Simulation summary

Crystal & System & Method & Remark & Result \\
\hline
fluorinated monoclinic HfO2(001), with 7.6 bridging F per nm² & C atom (bonded to 2 H and C) of intact adsorbed C2H4, coverage 0.95 per nm² & r2SCAN ΔSCF on r2SCAN+rVV10 geometries & not checked against measurements; one of several forms of this termination; the surface is metastable, as it has a lower form & C 1s core-electron binding energy shift (ΔCEBE) relative to C bound to 2 H and C in an isolated C$_{2}$H$_{4}$ molecule -0.12 eV; ΔBE_initial-state(C 1s) vs. C bonded to 2 H and C in C$_{2}$H$_{4}$(g) 1.34 eV; core-hole screening contribution to the C 1s binding energy shift with respect to C bound to 2 H and another C in gaseous C$_{2}$H$_{4}$ -1.46 eV \\
a-Al$_{2}$O$_{3}$ (7.2 OH/nm²) & C atom (in a molecule with no bond to the surface; bonded to 2 H, N and C; one of 2 alike) of intact adsorbed SiMe3(NEt2), coverage = 0.90/nm2 & HSE06 ΔSCF on r2SCAN+rVV10 geometries & not checked against measurements; one small patch, and a learned potential made the glass; the surface is metastable, as it has a lower form & core-level C 1s binding-energy shift (relative to C bonded to 2 H, N and C in gaseous SiMe3(NEt2)) -0.38 eV \\
adsorbate-free cubic-phase TaN(100) with structural distortion & C atom (bonded to 2 H and 2 C; 2.9 Å above the adsorbate-free surface's top heavy atom) of intact adsorbed Ru(EtCp)2, coverage = 0.65/nm2 & PBEsol ΔSCF on r2SCAN+rVV10 geometries & not checked against measurements; the thin slab distorts; the surface is metastable, as it has a lower form; a lower magnetic state wasn't used; partly dissociated, with a bond stretched by over 18%; the slab is probably too thin, so it may be 0.4 eV off; a bond of the surface opens & core-level C 1s binding-energy shift (relative to C bonded to 2 H and 2 C in gaseous Ru(EtCp)2, after adding the adsorbate-free surface's work function) -1.58 eV \\
CH$_{3}$-terminated amorphous SiO$_{2}$ (4.1 Si-CH$_{3}$ nm⁻²) & C atom (in a molecule with no bond to the surface; bonded to 3 H and N; one of 6 alike) of intact adsorbed HfCp(NMe2)3, coverage = 0.69/nm2 & r2SCAN ΔSCF on r2SCAN+rVV10 geometries & not checked against measurements; one small patch, and a learned potential made the glass & C 1s core-level shift (CLS) from the C site with 3 H and one N as bonded neighbors in gas-phase Hf(C5H5)(NMe2)3 -0.86 eV; C 1s BE shift (initial-state only, vs. C bound to 3 H and N in CpHf(NMe2)3 gas) -0.12 eV \\
pristine tungsten (110) substrate & C atom (bonded to H and 2 C, and to 2 W of the surface) of intact adsorbed Ru(EtCp)2, coverage = 0.88/nm2 & RPBE ΔSCF on r2SCAN+rVV10 geometries & not checked against measurements; partly dissociated, with a bond stretched by over 18% & carbon 1s core-electron binding energy plus the adsorbate-free surface's work function, relative to C bonded to H, 2 C and Ru in gas-phase bis(ethylcyclopentadienyl)ruthenium(II) (1.43, 1.43 and 2.18 Å from its heavy neighbours) -0.63 eV \\
O(2×1)/Mo(110) with threefold-hollow adsorption at θ_O = 0.5 & C atom (in C2H6N; bonded to 3 H and N; one of 2 alike) of reacted ZrCp(NMe2)3 (split into C9H17N2Zr (on Mo and O) and C2H6N (on Mo)), coverage = 0.89/nm2 & PBEsol ΔSCF on r2SCAN+rVV10 geometries & not checked against measurements; other products may be lower & C 1s BE shift (adsorbate-free surface WF added, ref. C bonded to 3 H and N in ZrCp(NMe2)3 gas) -0.42 eV \\
buckled-dimer Si$_{0.5}$Ge$_{0.5}$(100)p(2×2) surface without adsorbates & C atom (bonded to 3 H and N; one of 8 alike) of intact adsorbed Hf(NMe2)4, coverage = 0.82/nm2 & HSE06 ΔSCF on r2SCAN+rVV10 geometries & not checked against measurements; one random arrangement of the alloy; a bond of the surface opens & core-level C 1s binding-energy shift relative to C bonded to 3 H and N in gaseous Hf(NMe2)4, a mean over 8 such atoms -0.09 eV \\
4H-SiC(1$\bar{1}$00) with an overlayer of SiO$_{2}$ & C atom (bonded to 4 Si at 1.84 to 1.91 Å; 3.2 Å from the defect's centre; 1.9 Å into the 4H-SiC from the interface) at a C vacancy (charge -2; 3.7 Å into the 4H-SiC from the interface) in a stack & HSE06 ΔSCF & atoms' shifts narrowly missed their lab check; one small model of the interface & C 1s core-level shift relative to the same atom in the defect-free structure -1.13 eV \\
Si(110), with one H on each top Si atom & C atom (in C5H9O2; bonded to 3 H and C; one of 2 alike) of reacted acetylacetone (enol) (turned into C5H9O2 (with H from the slab, on Si)), coverage 0.80 per nm² & r2SCAN ΔSCF on r2SCAN+rVV10 geometries & not checked against measurements; other products may be lower & core-level C 1s binding-energy shift relative to C bonded to 3 H and C in gaseous Hacac, a mean over 2 such atoms -1.55 eV; initial-state part of the C 1s shift (relative to C bonded to 3 H and C in gaseous Hacac, a mean over 2 such atoms) -0.14 eV; final-state (screening) part of the C 1s shift (relative to C bonded to 3 H and C in gaseous Hacac, a mean over 2 such atoms) -1.41 eV \\
pristine iridium (111) substrate & C atom (bonded to H, 2 C and Co; C-C 1.50 to 1.51 Å, C-Co 2.02 Å) of intact adsorbed CoCp2, coverage = 0.98/nm2 & RPBE ΔSCF on r2SCAN+rVV10 geometries & not checked against measurements; partly dissociated, with a bond stretched by over 18%; may be in another magnetic state & work-function-corrected C 1s binding energy shift vs. C with 4 bonded H neighbours in CH$_{4}$ vapour (Φ of the adsorbate-free surface added) -2.06 eV \\
pristine copper (111) substrate & C atom (in CH3; bonded to 3 H, and to 3 Cu of the surface; one of 2 alike) of the adsorbed product of the step AlMe2* → AlMe* + Me* (earlier: AlMe3 monomer dissociates at its bond to Me), coverage = 1.14/nm2 & RPBE ΔSCF on r2SCAN+rVV10 geometries & not checked against measurements; the product may have lower forms & C 1s CLS (reference: C bonded to 3 H and Al in TMAl gas, WF of the adsorbate-free surface added) -1.04 eV \\
AlN(0001), with three F for every four top Al atoms & C atom (bonded to 3 H and Ga, and to Al of the surface; C-Ga 2.00 Å, C-surface Al 2.13 Å) of intact adsorbed GaMe3, coverage 1.00 per nm² & HSE06 ΔSCF on r2SCAN+rVV10 geometries & not checked against measurements; the slab has an unscreened polarization field; at best metastable, as a reacted form is lower; a bond of the surface opens & C 1s binding energy shift with respect to C bound to 3 H and one Ga in gaseous trimethylgallium 0.71 eV \\
Ru(0001) with one hcp-bound O atom per four top-layer Ru atoms (2×2 periodicity) & C atom (in C2H6N; bonded to 3 H and N; C-N 1.46 Å) of the adsorbed product of the step Ti(NMe2)4 → Ti(NMe2)3* + NMe2*, coverage = 0.99/nm2 & r2SCAN ΔSCF on r2SCAN+rVV10 geometries & not checked against measurements; the product may have lower forms & core-level C 1s binding-energy shift (relative to C bonded to 3 H and N in gaseous Ti(NMe2)4, a mean over 8 such atoms, after adding the adsorbate-free surface's work function) -0.10 eV; initial-state part of the C 1s shift (relative to C bonded to 3 H and N in gaseous Ti(NMe2)4, a mean over 8 such atoms, after adding the adsorbate-free surface's work function) 2.39 eV; final-state (screening) part of the C 1s shift (relative to C bonded to 3 H and N in gaseous Ti(NMe2)4, a mean over 8 such atoms, after adding the adsorbate-free surface's work function) -2.49 eV \\
hydroxylated monoclinic ZrO$_{2}$($\bar{1}$11) surface (4.5 bridging OH/nm²) & C atom (bonded to H, 2 C and Hf; one of 8 alike) of intact adsorbed Hf(MeCp)2Me(OMe), coverage = 0.75/nm2 & HSE06 ΔSCF on r2SCAN+rVV10 geometries & not checked against measurements & core-level C 1s binding-energy shift (relative to C bonded to H, 2 C and Hf in gaseous Hf(MeCp)2Me(OMe), a mean over 8 such atoms) -0.67 eV \\
pristine GaAs (110) facet & C atom (bonded to 3 H and Al; one of 2 alike) of intact adsorbed AlMe2(OiPr), coverage = 0.74/nm2 & r2SCAN ΔSCF on r2SCAN+rVV10 geometries & not checked against measurements & shift in C 1s binding energy from that of C bonded to 3 H and Al in dimethylaluminum isopropoxide (DMAI) vapor -1.36 eV; initial-state part of the C 1s shift (relative to C bonded to 3 H and Al in gaseous AlMe2(OiPr)) 0.19 eV; final-state (screening) part of the C 1s shift relative to C bonded to 3 H and Al in gaseous AlMe2(OiPr) -1.55 eV \\
NH$_{2}$/NH-terminated β-Si$_{3}$N$_{4}$(0001) with 6.0 NH$_{2}$ nm⁻² and 6.0 NH nm⁻² & C atom (in a molecule with no bond to the surface; bonded to 2 H, N and C; one of 4 alike) of intact adsorbed Zr(NEtMe)4, coverage = 0.67/nm2 & PBEsol ΔSCF on r2SCAN+rVV10 geometries & not checked against measurements & C 1s CLS relative to the free Zr(NEtMe)4 molecule, C bound to 2 H, N and C -0.62 eV \\